| crystal | case | functional | remark | initial-state Ge 2p binding-energy shift caused by the defect (mean over 2 atoms 4.1 Å from the defect's centre) [eV] | initial-state Ge 2p binding-energy shift caused by the defect (mean over 3 atoms 4.3 Å from the defect's centre) [eV] |
|---|---|---|---|---|---|
| GeO₂/Ge(001) interface | interstitial H (charge +1; 4.1 Å into the Ge from the interface; nearest its centre are H at 0.0 Å, Ge at 1.7 Å and Ge at 1.7 Å) in a stack | PBEsol on HSE06 geometries | atoms' shifts narrowly missed their lab check; one small model of the interface | 0.24 | 0.23 |